First-principles data

Calculations on a free-standing ZrO2 slab (parent phase: monoclinic P21/c, orientation: (-111), cation layers: 3) (with 4 H2O taken up on each face per 44 Å² cell) with HSE06 on r2SCAN+rVV10 geometries (remark: not checked against measurements; some molecules are loosely bound and turn easily; sensitive to the arrangement of H; the k-mesh can miss a band edge) yield an ionisation energy I measured to the upper of the slab's two vacuum levels of 6.38 eV and a higher-vacuum-level-side electron affinity of 0.92 eV.